{"formula": "gas-phase ion-pair dissociation e⁻ + InBr₂I → InBr₂⁺ + I⁻ + e⁻", "xc": "ωB97M-V//ωB97X-D3(BJ)", "remark": "not checked against measurements", "thermochemical threshold at 0 K [eV]": 7.40}
{"formula": "the gas-phase dissociative electron attachment e⁻ + GeH(OMe)3 → Ge(OMe)3 + H⁻", "xc": "r2SCAN-D4//ωB97X-D3(BJ)", "remark": "not checked against measurements", "thermochemical threshold at 0 K [eV]": 2.59}
{"formula": "NiO + O⁻ channel of DEA to gaseous NiO₂", "xc": "B2GP-PLYP-D3(BJ)//ωB97X-D3(BJ)", "remark": "not checked against measurements; a ground state's spin is unsure; spin-contaminated", "thermochemical threshold at 0 K [eV]": 1.85}
{"formula": "gas-phase dissociative electron attachment e⁻ + HfBr(NMe2)3 → Hf(NMe2)3⁻ + Br", "xc": "r2SCAN-D4//ωB97X-D3(BJ)", "remark": "not checked against measurements", "thermochemical threshold at 0 K [eV]": 4.94}
{"formula": "gas-phase reaction e + Mo(O)H → MoO + H⁺ + 2e", "xc": "CCSD(T)//ωB97X-D3(BJ)", "remark": "not checked against measurements; some of this molecule's thresholds have a large triples correction", "thermochemical threshold at 0 K [eV]": 16.57}
{"formula": "formation of the CO⁺/MnI(CO)₃⁻ ion pair in electron collisions with free MnI(CO)₄ molecules", "xc": "r2SCAN-D4//ωB97X-D3(BJ)", "remark": "not checked against measurements; the double hybrid and the other functionals disagree", "thermochemical threshold at 0 K [eV]": 12.77}
{"formula": "the gas-phase ion-pair formation e⁻ + PCl2(NEtMe) → PCl(NEtMe)⁺ + Cl⁻ + e⁻", "xc": "ωB97M-V//ωB97X-D3(BJ)", "remark": "not checked against measurements", "thermochemical threshold at 0 K [eV]": 6.44}
{"formula": "electron-induced cleavage of a free MgCl(NH₂) molecule into neutral MgCl, the NH₂⁺ fragment ion and 2 outgoing electrons", "xc": "B2GP-PLYP-D3(BJ)//ωB97X-D3(BJ)", "remark": "not checked against measurements", "thermochemical threshold at 0 K [eV]": 14.56}
{"formula": "the gas-phase dissociative electron attachment e⁻ + BH2(NHtBu) → BH(NHtBu) + H⁻", "xc": "ωB97M-V//ωB97X-D3(BJ)", "remark": "not checked against measurements", "thermochemical threshold at 0 K [eV]": 3.77}
{"formula": "the gas-phase dissociative ionization e⁻ + SiS2 → SiS + S⁺ + 2 e⁻", "xc": "ωB97M-V//ωB97X-D3(BJ)", "remark": "not checked against measurements", "thermochemical threshold at 0 K [eV]": 13.78}
{"formula": "gas-phase dissociative electron attachment e⁻ + SnMe3(NMe2) → SnMe3⁻ + NMe2", "xc": "ωB97M-V//ωB97X-D3(BJ)", "remark": "not checked against measurements", "thermochemical threshold at 0 K [eV]": 1.15}
{"formula": "gas-phase reaction e + InHI → InH + I⁺ + 2e", "xc": "PBE0-D3(BJ)//ωB97X-D3(BJ)", "remark": "not checked against measurements", "thermochemical threshold at 0 K [eV]": 12.10}
{"formula": "gas-phase dissociative ionization e⁻ + Co(CO)(NO)(SMe2) → Co(CO)(SMe2) + NO⁺ + 2 e⁻", "xc": "B2GP-PLYP-D3(BJ)//ωB97X-D3(BJ)", "remark": "not checked against measurements; spin-contaminated; an electronic state is unsure", "thermochemical threshold at 0 K [eV]": 11.59}
{"formula": "gas-phase ion-pair formation e⁻ + HfCl2(OEt) → HfCl2⁻ + OEt⁺ (rearranged) + e⁻", "xc": "PBE0-D3(BJ)//ωB97X-D3(BJ)", "remark": "not checked against measurements", "thermochemical threshold at 0 K [eV]": 10.30}
{"formula": "gas-phase dissociative electron attachment e⁻ + Ti(MeCp)Br3 → TiBr3 + MeCp⁻", "xc": "ωB97M-V//ωB97X-D3(BJ)", "remark": "not checked against measurements", "thermochemical threshold at 0 K [eV]": 1.43}
{"formula": "gas-phase dissociative ionization e⁻ + Si(iPr)4 → Si(iPr)3⁺ + iPr + 2 e⁻", "xc": "r2SCAN-D4//ωB97X-D3(BJ)", "remark": "not checked against measurements", "thermochemical threshold at 0 K [eV]": 9.02}